Calculated properties

Task: estimate the DFT (r2SCAN) result for the V_Al defect in monoclinic CuAl (C2/m) (site of multiplicity 2 and symmetry 2/m, cell with β = 125°).
Answer: ΔV_rel, 100-site supercell -6.4 Å3

Q: What does DD-r²SCAN give for the Pt_i defect in 4H-SiC (in its lowest form at each charge) (remark: not checked against measurements)?
A: The relaxation volume in charge state 0 is 21.9 Å3, the slope of the defect formation energy versus biaxial strain in the (001) plane (tensile positive) for charge state 0 is -716 meV/%, the strain derivative of the defect formation energy for uniaxial stress along [100] (tensile strain positive), charge state 0, minimum over defect orientations is -363 meV/% and the rate of change of the formation energy with uniaxial-stress tensile strain along [100], q = 0, highest value over orientations is -205 meV/%.

Q: What does hybrid DFT (HSE06) give for Cu on Hf's site in HfSiO4 (I41/amd) (in its lowest form at each charge) (remark: not checked against measurements)?
A: The relaxation volume in charge state -2 with the Fermi level at the valence band maximum is 1.0 Å3 and the relaxation volume for q = -2, E_F at the CBM is -6.9 Å3.

Task: estimate the DFT (r2SCAN) result for the P_Ga defect in wurtzite GaN (in its lowest form at each charge) (remark: not checked against measurements).
Answer: relaxation volume in charge state +2 with the Fermi level at the valence band maximum -4.6 Å3, relaxation volume for q = +2, E_F at the CBM 6.8 Å3, formation energy shift per percent of tensile biaxial (001) strain, q = +2, at E_F = E_V 28 meV/% and rate of change of formation energy with axial tensile strain, stress applied along [100] only, charge +2, electron chemical potential at the valence band maximum 9 meV/%

Q: What does DFT (PBEsol) give for an Ag_Ru-V_Ru pair in hcp Ru (P63/mmc) (in the lowest form on its migration path) (remark: a rival form or path lies close; this method missed its lab check)?
A: The V_rel is -1.2 Å3.

Q: What does DFT (PBEsol) give for the O_i defect in cubic W (Im-3m) (in the lowest form on its migration path) (remark: this method missed its lab check)?
A: The V_rel is 9.3 Å3.

Task: estimate the DFT (r2SCAN) result for the Pd_Si defect in diamond cubic Si (Fd-3m) (in its lowest form at each charge).
Answer: relaxation volume in charge state +2 with the Fermi level at the valence band maximum -0.3 Å3, relaxation volume for q = +2, E_F at the CBM -5.9 Å3, formation energy shift per percent of tensile biaxial (001) strain, q = +2, at E_F = E_V 2 meV/% and rate of change of formation energy with axial tensile strain, stress applied along [110] only, charge +2, electron chemical potential at the valence band maximum 1 meV/%

Task: estimate the DFT (r2SCAN) result for H at a vacancy trap site in cubic Ag (Fm-3m) (H next to 5 Ag) (remark: rough, from a coarse k-mesh).
Answer: V_rel -4.8 Å3

Task: estimate the DD-r²SCAN result for the Na_Al defect in wurtzite AlN (P63mc) (in its lowest form at each charge) (remark: not checked against measurements).
Answer: relaxation volume in charge state -1 with the Fermi level at the valence band maximum 9.7 Å3, relaxation volume for q = -1, E_F at the CBM 2.6 Å3, formation energy shift per percent of tensile biaxial (001) strain, q = -1, at E_F = E_V -320 meV/%, dE_f/dε for uniaxial stress ∥ [100] (ε > 0 in tension, q = -1, E_F = E_VBM, min. over orientations) -127 meV/% and formation energy change per unit tensile strain under [100] uniaxial stress, highest value over orientations, q = -1, E_F at the valence band maximum -107 meV/%

Q: What does hybrid DFT (HSE06) give for the Re_In defect in bixbyite In2O3 (Ia-3) (in its lowest form at each charge) (remark: an unsure charge correction; not checked against measurements)?
A: The relaxation volume in charge state +3 with the Fermi level at the valence band maximum is 1.7 Å3 and the relaxation volume for q = +3, E_F at the CBM is 19.5 Å3.

Task: estimate the DFT (r2SCAN) result for Si on Ti's site in TiSi (Pnma).
Answer: ΔV_rel, 192-site supercell 2.5 Å3, minimum interatomic distance between the defect atom and Si 2.28 Å, off-center displacement of the Si defect atom 0.58 Å and Q_Bader(Si), defect atom -0.13 e

Task: estimate the DFT (r2SCAN) result for the Ir_Si defect in orthorhombic TiSi2 (Fddd) (with a the shortest axis and c the longest).
Answer: ΔV_rel, 192-site supercell 4.1 Å3, minimum interatomic distance between the defect atom and Si 2.52 Å, off-center displacement of the Ir defect atom 0.06 Å and Q_Bader(Ir), defect atom -1.50 e

Q: What does DFT (r2SCAN) give for a Si_Hf-Cu_i pair in monoclinic HfO2 (P21/c) (in its lowest form at each charge) (remark: not checked against measurements)?
A: The relaxation volume in charge state +2 with the Fermi level at the valence band maximum is -0.5 Å3 and the relaxation volume for q = +2, E_F at the CBM is 1.3 Å3.

Task: estimate the DFT (r2SCAN) result for a H_i-O_i pair in monoclinic ZrO2 (in its lowest form at each charge) (remark: not checked against measurements).
Answer: relaxation volume in charge state -1 with the Fermi level at the valence band maximum 6.1 Å3, relaxation volume for q = -1, E_F at the CBM 6.0 Å3, formation energy shift per percent of tensile biaxial (001) strain, q = -1, at E_F = E_V -5 meV/% and rate of change of formation energy with axial tensile strain, stress applied along [100] only, charge -1, electron chemical potential at the valence band maximum -16 meV/%

Task: estimate the DFT (PBEsol) result for the Rh_Co defect in hcp Co (P63/mmc) (remark: the same calculation in RPBE missed its lab check).
Answer: V_rel 4.2 Å3, slope of the defect formation energy versus biaxial strain in the (001) plane (tensile positive) -97 meV/% and ∂E_form/∂ε for [100] uniaxial loading with free lateral relaxation, tensile strain positive -29 meV/%

Q: What does DD-r²SCAN give for the Cd_Si defect in β-Si3N4 (P63/m) (in its lowest form at each charge) (remark: the spin is unsure; not checked against measurements)?
A: The relaxation volume in charge state 0 is 15.7 Å3.

Q: What does RPBE give for the Cd_Ti defect in rock-salt TiC (remark: not checked against measurements)?
A: The V_rel is 7.6 Å3, the slope of the defect formation energy versus biaxial strain in the (001) plane (tensile positive) is -170 meV/% and the ∂E_form/∂ε for [100] uniaxial loading with free lateral relaxation, tensile strain positive is -68 meV/%.

Task: estimate the RPBE result for a Mn_Nb-V_Nb pair in bcc Nb (in the lowest form on its migration path) (remark: the same calculation in PBEsol missed its lab check).
Answer: V_rel -15.8 Å3

Q: What does DD-r²SCAN give for Na on Mg's site next to a vacancy of Mg in MgO (Fm-3m) (in its lowest form at each charge) (remark: not checked against measurements)?
A: The relaxation volume in charge state -1 with the Fermi level at the valence band maximum is 8.0 Å3 and the relaxation volume for q = -1, E_F at the CBM is -2.4 Å3.

Q: What does DFT (r2SCAN) give for a Li_Zn-V_O pair in monoclinic InGaZnO4 (P2/m) (with its cations ordered, in its lowest form at each charge) (remark: not checked against measurements)?
A: The relaxation volume in charge state -1 with the Fermi level at the valence band maximum is -4.0 Å3, the relaxation volume for q = -1, E_F at the CBM is -7.2 Å3, the formation energy shift per percent of tensile biaxial (001) strain, q = -1, at E_F = E_V is -5 meV/% and the rate of change of formation energy with axial tensile strain, stress applied along [100] only, charge -1, electron chemical potential at the valence band maximum is 15 meV/%.

Task: estimate the DFT (r2SCAN) result for the W_Al defect in hexagonal Al5W (P6322) (site of multiplicity 2 and symmetry 3.2, lowest such form found).
Answer: ΔV_rel, 216-site supercell -0.2 Å3

Q: What does hybrid DFT (HSE06) give for a F_O-Li_Ga pair in beta-Ga2O3 (C2/m) (in its lowest form at each charge) (remark: not checked against measurements)?
A: The relaxation volume in charge state 0 is 1.6 Å3.

Task: estimate the DD-r²SCAN result for a vacancy of In next to interstitial H in zinc-blende InP (F-43m) (in its lowest form at each charge).
Answer: relaxation volume in charge state -1 with the Fermi level at the valence band maximum -8.5 Å3, relaxation volume for q = -1, E_F at the CBM -22.5 Å3, min. slope of formation energy vs. (001) biaxial tensile strain across orientational variants of the defect, q = -1, E_F = VBM 16 meV/%, maximum dE_f/dε over defect orientations for biaxial tensile strain in the (001) plane, q = -1, E_F at the VBM 43 meV/%, dE_f/dε for uniaxial stress ∥ [110] (ε > 0 in tension, q = -1, E_F = E_VBM, min. over orientations) -5 meV/% and formation energy change per unit tensile strain under [110] uniaxial stress, highest value over orientations, q = -1, E_F at the valence band maximum 29 meV/%

Q: What does DD-r²SCAN give for the C_O defect in rutile SnO2 (P42/mnm) (in its lowest form at each charge) (remark: not checked against measurements)?
A: The relaxation volume in charge state -1 with the Fermi level at the valence band maximum is 7.9 Å3 and the relaxation volume for q = -1, E_F at the CBM is -0.7 Å3.